First-principles data

formula & symmetry & functional & remark & result \\
\hline
monoclinic SrTa$_{2}$S$_{5}$O & Cm & PBEsol & doubtful & ⟨ε$_{∞}$⟩ 8.633; isotropically averaged refractive index n(λ → ∞) 2.938 \\
rhombohedral KMg$_{2}$BO$_{3}$Br$_{2}$ & R32 & PBEsol & - & ⟨ε$_{∞}$⟩ 2.422; isotropically averaged refractive index n(λ → ∞) 1.556; birefringence Δn (n$_{e}$ − n$_{o}$) 0.002 \\